CuC2H4SI (space group P-1); r2SCAN+rVV10; formation energy: -0.15 eV per atom
LiScCr2O8 (space group I-4m2); r2SCAN+U; formation energy: -2.23 eV per atom
BSi2Ti6 (space group P-62m, no. 189); r2SCAN; formation energy: -0.69 eV per atom
Ag2BeGeS4 (space group I-4, no. 82); r2SCAN; formation energy: -0.53 eV per atom
Co16Ge7MnO32 (space group P1, no. 1); HSE06; formation energy: -1.60 eV per atom
Ba3GeO5 (space group I4/mcm, no. 140); HSE06; formation energy: -2.55 eV per atom
Sc7Al24SbN32 (space group Cm), no spin; r2SCANh; formation energy: -1.49 eV per atom
Al27Er9NNi18 (space group P-6m2, no. 187), no spin; r2SCAN; formation energy: -0.68 eV per atom
Nb2Ti (space group C2/m, no. 12); r2SCAN; formation energy: 0.05 eV per atom
Sc6Se2S3 (space group C2/m); r2SCAN; formation energy: -1.80 eV per atom
β′-Gd2Mo3O12; r2SCAN; formation energy: -2.69 eV per atom
Hf4N4Ta (space group I4/m, no. 87); LDA; formation energy: -1.84 eV per atom